Simulation summary

According to DFT (r2SCAN), ScMn6Ge6 (10-11) (space group No. 191) (2 Ge termination above 3 Mn) has a work function of 4.57 eV.

According to DFT (r2SCAN), MgAg2Ga (110) (space group No. 225) (MgAg2Ga termination above MgAg2Ga) has a work function of 4.34 eV.

At the DFT (r2SCAN) level, Zr4CuP (100) (space group No. 124) (Cu termination above Zr) shows a work function of 3.91 eV.

At the DFT (r2SCAN) level, La2Pd3ZnSn4 (100) (space group No. 115) (LaPd2Sn2 termination above LaPdZnSn2) shows a work function of 4.08 eV.

According to DFT (r2SCAN), Ni2TaGa (100) (space group No. 225) (half a layer of Ni termination above TaGa) has a work function of 4.58 eV.

At the DFT (r2SCAN) level, Ca3Ir3Zn (001) (space group No. 63) (Ca termination above Ir) shows a work function of 2.84 eV.

According to DFT (r2SCAN), Nb3Ga2 (110) (space group No. 127) (Ga termination above Nb) has a work function of 4.03 eV.

At the DFT (r2SCAN) level, SmAuSn (10-12) (space group No. 186) (half a layer of Au termination above Sn) shows a work function of 3.47 eV.

At the DFT (r2SCAN) level, Ni2AlO4 (111) (space group No. 227) (Ni termination above Al) shows a work function of 3.37 eV.

According to DFT (r2SCAN), Ti2Cu3 (103) (space group No. 139) (Cu termination above Ti, Cu and Cu) has a work function of 4.02 eV.

At the DFT (r2SCAN) level, the (001) surface of La2Pd4Pt2B (space group I4/mmm) (ending in La2Pt2 over Pd4B) shows a work function of 3.17 eV.

At the DFT (r2SCAN) level, pyrite-type PdSb2 (111) (Sb termination above 4 Pd) shows a work function of 4.52 eV.

At the DFT (r2SCAN) level, the (131) surface of Sc6SiS5 (space group C2/m) (ending in Sc6SiS5 over Sc6SiS5) shows a work function of 2.98 eV.

At the DFT (r2SCAN) level, the (100) surface of SmAuAl (space group Pnma) (ending in Sm over Al) shows a work function of 2.46 eV.

According to DFT (r2SCAN), YRh2Si2 (101) (space group No. 139) (half a layer of Y termination above Rh) has a work function of 3.51 eV.

According to DFT (r2SCAN), C16 CuAl2 (100) (Cu termination above Al) has a work function of 4.32 eV.

According to DFT (r2SCAN), Sr2Pd2Al (010) (space group No. 43) (Al termination above Sr) has a work function of 3.12 eV.

At the DFT (r2SCAN) level, ThAu2 (10-10) (space group No. 191) (Au termination above Th) shows a work function of 4.55 eV.

At the DFT (r2SCAN) level, Mg2In (0001) (space group No. 189) (Mg3In termination above Mg3In2) shows a work function of 3.38 eV.

Experiment gives Mg (P63/mmc) a work function of 3.7 eV (photoelectric). At the DFT (r2SCAN) level, the (100) surface of Mg (space group Im-3m) (ending in Mg over Mg) shows a work function of 3.45 eV.

According to DFT (r2SCAN), L12 Ni3Cu (100) (2 Ni termination above NiCu) has a work function of 4.90 eV.

At the DFT (r2SCAN) level, LaRh3Ga2 (10-10) (space group No. 191) (Ga termination above 2 Rh) shows a work function of 4.54 eV.

According to DFT (r2SCAN), ZrAuZn4 (0001) (space group No. 191) (half a layer of Au termination above 2 Zn) has a work function of 4.08 eV.

According to DFT (r2SCAN), ZrTaSb (110) (space group No. 139) (half a layer of Ta termination above ZrSb) has a work function of 3.90 eV.